Q: What does ωB97X-D3(BJ) give for gaseous Zr(NCO)(OMe)3⁺ (doublet, cation of: (isocyanato)trimethoxozirconium)?
A: The lowest sum of Hirshfeld atomic spin populations over one methoxido ligand is 0.01 and the highest Hirshfeld spin population among the individual methoxo ligands is 0.96.

Q: What does ωB97X-D3(BJ) give for gaseous TiCp(OMe)3⁻ (doublet, anion of: (cyclopentadienyl)trimethoxotitanium)?
A: The lowest sum of Hirshfeld atomic spin populations over one methoxido ligand is 0.02 and the highest Hirshfeld spin population among the individual methoxo ligands is 0.03.

Task: estimate the ωB97X-D3(BJ) result for gaseous GeMe(OMe)3⁺ (doublet, cation of: trimethoxy(methyl)germane).
Answer: lowest sum of Hirshfeld atomic spin populations over one methoxido ligand 0.00 and highest Hirshfeld spin population among the individual methoxo ligands 0.96

Task: estimate the ωB97X-D3(BJ) result for gaseous SnMe2(OMe)2⁺ (doublet, cation of: dimethoxodimethyltin).
Answer: lowest sum of Hirshfeld atomic spin populations over one methoxido ligand 0.00 and highest Hirshfeld spin population among the individual methoxo ligands 0.97

Task: estimate the ωB97X-D3(BJ) result for gaseous SiF(OMe)3⁺ (doublet, cation of: fluorotrimethoxysilane).
Answer: lowest sum of Hirshfeld atomic spin populations over one methoxido ligand 0.02 and highest Hirshfeld spin population among the individual methoxo ligands 0.84